rhombohedral Ga<sub>4</sub>PdIr<sub>2</sub>Ba in R-3m, no. 166 by r2SCAN → interband ε2 (3 eV) 8.4, interband ε2 (5 eV) 5.8
orthorhombic MgSr<sub>2</sub>AsP in Cmc2<sub>1</sub>, no. 36 by HSE06 → calculated least direct gap 2.19 eV, calculated band gap with spin-orbit coupling 1.93 eV
monoclinic C<sub>7</sub>H<sub>8</sub>O<sub>5</sub> in C2/c, no. 15 by r²SCAN + spin-orbit coupling → valence spin splitting 0.00 meV, valence spin splitting coefficient α 0.00 eV Å, conduction spin splitting 0.00 meV, conduction spin splitting coefficient α 0.00 eV Å
La2Au3Sn6 in I4mm by r2SCAN → mean Bader basin volume (La) 23.6 Å³, mean Bader basin volume (Au) 25.1 Å³, mean Bader basin volume (Sn) 27.2 Å³